First-principles data

Formula; Case; Theory; Remark; Result
anatase TiO2 with 2 Sr for Ti and 2 O vacancies in 8 formula units; lowest arrangement found, stress-free, space group P-1; r2SCAN+rVV10; "not checked against measurements; the anatase cell is probably only metastable; the anatase cell is partly reconstructed"; "average Ti–ligand bond length 1.870 Å; shortest bond distance involving titanium 1.726 Å; effective coordination number (ECN) of titanium 4.5; largest titanium shift from the ideal position 0.52 Å; average Sr–ligand bond length 2.474 Å; shortest bond distance involving strontium 2.355 Å"
aqueous conversion of [Ti(C6H7O7)(OH)(H2O)3]²⁺ (distorted octahedral, singlet, ligand bound by 1 alcohol O and 1 carboxyl O, protonated at carboxyl O ×3) to [Ti(C6H8O7)(OH)2(H2O)3]²⁺ (octahedral, singlet, ligand bound by 1 carboxyl O, protonated at alcohol O and carboxyl O ×3); "balanced by liquid water; ligand, in any protonation state: citrate"; PBE0-D3(BJ)/SMD//B3LYP-D4 with no outer waters; not checked against measurements; ΔG° at 25 °C 34.9 kJ mol⁻¹
InGaZnO4 in a low-density amorphous state at 4.75 g/cm³; O atom (bonded to 2 In and 1 Zn at 1.94 to 2.11 Å), undefected host, quenched structure no. 3; DFT-r2SCAN; "such values missed their lab check; a learned potential made the glass; the sign means little, as η is near 1"; "oxygen-17 quadrupolar coupling C_Q 5.12 MHz; electric-field-gradient (EFG) asymmetry η 1"
β-Si3N4(0001) terminated with 6.0 NH2 and 6.0 NH groups per nm²; reaction N-H* + Zr(NMe2)4 → N-Zr(NMe2)3* + HNMe2 (first ligand exchange), 1.50 nm² surface cell; rev-vdW-DF2//r2SCAN+rVV10; r2SCAN+rVV10 missed its lab check on barriers; "activation barrier relative to the adsorbed state 0.74 eV; transition-state energy relative to the separated reactants -0.04 eV; ΔE‡_rev (adsorbed products) 0.48 eV; max(Ej − Ei) over all states i and later states j of the reaction path, including the desorbed state 0.74 eV"